Calculated properties

According to r2SCAN on HSE06 geometries, Zr on In's site next to interstitial F in bixbyite In2O3 [Ia-3] (charge +1, spin 1/2, on the In site with 6 O at a mean 2.19 Å, about C1 symmetry, nucleus: In with 6 O at 2.11 to 2.22 Å, 4.67 Å from the atom with the most spin) (remark: a lower, rearranged state exists; the isotropic part lacks core polarization) has an isotropic ¹¹⁵In hyperfine coupling a of -24.2 MHz and an axial ¹¹⁵In hyperfine coupling b (A∥ = a + 2b) of 1.25 MHz.